DFT results

At the r²SCAN shifted to the HSE06 gap level, CaIrF6 in R-3 shows a no(589 nm) of 1.66 and a nc(589 nm) of 1.81. According to r²SCAN, Pd8Bi3Te (palladium bismuth telluride) in Cm has a plasma frequency of 3.26 eV, a square root of the mean-square Fermi velocity of 4.09 ×10⁵ m/s, a ρ·λ of 20.2 ×10⁻¹⁶ Ω m², a lowest Drude plasma frequency of 2.51 eV, an ωp,max of 3.65 eV and a ρλ product along the best axis of 16.3 ×10⁻¹⁶ Ω m². According to r²SCAN, intermetallic LaPd2Ga5 in Immm has a real permittivity ε′ at 633 nm of -3.2 and an Im(ε) at 633 nm of 24. At the r²SCAN level, CaRhP (calcium rhodium phosphide) in P213 shows a volume per atom of 20 Å^3/atom. According to r²SCAN, Sr2NiPd2 in Immm has a magnetization M of 0.0 μB per atom. At the r²SCAN level, Tm4Os7Ge6 (thulium osmium germanide) in Im-3m shows an orbital-resolved DOS at EF for Tm 5d (eV⁻¹ per Tm atom) of 0.34, an orbital-resolved DOS at EF for Os 5d (eV⁻¹ per Os atom) of 1.50, an orbital-resolved DOS at EF for Ge 4s (eV⁻¹ per Ge atom) of 0.018 and an orbital-resolved DOS at EF for Ge 4p (eV⁻¹ per Ge atom) of 0.34. At the r²SCAN+rVV10 level, Na2Ag2PuTe4 (sodium silver plutonium telluride) in C2/m shows a largest local spin moment inside an integration sphere of 4.75 μ_B. At the r²SCAN+U level, CaMn4O8 (calcium manganese oxide) in C2/m shows a Weiss temperature θW of 84 K. At the r²SCAN+U level, CaCoF5 (calcium cobalt fluoride) in P21/c shows an electron effective mass for density of states calculations of 31 m0, a CB effective density of states at 300 K of 4.2e+21 cm⁻³, an energy difference from the first conduction band to the next with the same spin of 0.00 eV, a hole effective mass of 30 m0, a hole density-of-states effective mass of 18 m0 and a valence-band effective DOS at 300 K of 1.9e+21 cm⁻³. At the r²SCAN level, intermetallic TaPd9Al2 in P4/mmm shows an Im ε_inter at ħω = 3 eV of 15 and an Im ε_inter at ħω = 5 eV of 6.3. At the r²SCAN+rVV10 level, Y6ZnTe3S2 in C2/m shows a reflectance (λ = 450 nm) of 26 %, a reflectance (λ = 550 nm) of 30 %, a reflectance (λ = 633 nm) of 35 % and a reflectance (λ = 650 nm) of 35 %. At the r²SCAN level, InKO7P2 in P21/c shows an occupation n_3p per K atom of 6.0, a K 3p-band center vs. VBM (occupied states) of -11.02 eV, an occupation n_5s per In atom of 0.5, an In 5s-band center vs. VBM (occupied states) of -6.45 eV, an occupation n_5p per In atom of 0.8 and an In 5p-band center vs. VBM (occupied states) of -4.73 eV.